{"compound": "*C₂H₅ → *CH₃CH + *H over Ru(10-15)", "method": "r²SCAN+rVV10//rev-vdW-DF2", "remark": "not checked against measurements", "reaction energy (each species adsorbed separately) [eV]": -0.24}
{"compound": "acac* + H₂O* → Hacac* + OH* on Mo(321)", "system": "Hacac: acetylacetone (enol), acac: acetylacetonate", "method": "RPBE//rev-vdW-DF2", "remark": "not checked against measurements", "reaction energy (each species adsorbed separately) [eV]": -0.65}
{"compound": "H-passivated Si(100)-2×1 with each dimer atom bonded to one H", "system": "reaction Si-H* + HfCpCl3 → Si-Cl* + HfH(C5H5)Cl2 (HfCpCl3 = trichloro(cyclopentadienyl)hafnium), 1.18 nm² surface unit cell", "method": "rev-vdW-DF2//r²SCAN+rVV10", "remark": "not checked against measurements", "reaction energy (from the separated reactants to the adsorbed products) [eV]": 0.47, "reaction energy (from the separated reactants to the separated products) [eV]": 1.00, "desorption energy of the gaseous product [eV]": 0.53}
{"compound": "the reaction cyclo[CCCHCHCHCH]* → cyclo[CCCCHCHCH]* + H* on Al-terminated RuAl(100)", "method": "optB88-vdW//rev-vdW-DF2", "remark": "not checked against measurements", "reaction energy (each species adsorbed separately) [eV]": 0.69}
{"compound": "a-SiO₂ with an OH site density of 4.1 sites/nm²", "system": "reaction O-[C3H9Si]* + HfCp2Me2 → O-Hf(C5H5)2Me* + [C3H9Si]Me (HfCp2Me2 = bis(cyclopentadienyl)dimethylhafnium) at a full inhibitor layer of (dimethylamino)trimethylsilane (bound by SiMe3(NMe2) + H* → SiC3H9* + C2H7N; 2.8 per nm²), 1.45 nm² surface unit cell", "method": "HSE06-D3(BJ)//r²SCAN+rVV10", "remark": "not checked against measurements; one patch of a glass that a learned potential made; the slab has a lower form", "reaction energy (from the separated reactants to the adsorbed products) [eV]": -0.20, "reaction energy (from the separated reactants to the separated products) [eV]": -0.72}
{"compound": "*CCCHCHCHCHCHO → *CCCHCHCHCHCO + *H over Cu(111)", "method": "rev-vdW-DF2", "remark": "not checked against measurements", "reaction energy (each species adsorbed separately) [eV]": 0.60}
{"compound": "Al(N(CH₃)₂)2(ad) + IrF₆(ad) → Al(N(CH₃)₂)2F(ad) + IrF₅(ad) on IrAl(110) (Al/Ir-terminated)", "method": "optB88-vdW//rev-vdW-DF2", "remark": "this method puts whole depositions too far uphill; the surface itself rearranges", "reaction energy (each species adsorbed separately) [eV]": -2.92}
{"compound": "a-SiCN:H with 39 at.% H (modeled as Si₃₆N₂₂C₂₈H₅₄)", "system": "reaction Si-CH3 + NH3 → Si-NH2 + CH4 of one molecule with one Si-CH3 bond, single typical site: bond length 1.87 Å, Si under attack with 2 N and 2 C neighbors, departing C with 3 H and 1 Si neighbors and angles to the bond of 110°, 111° and 113°", "method": "rev-vdW-DF2 on r²SCAN+rVV10 geometries", "remark": "the same calculation in r2SCAN+rVV10 missed its lab check on reaction energies; the glass is a bond-switching model", "reaction energy (from the free gas and the empty glass, with the by-product removed to the gas, negative if favourable) [eV]": -0.70}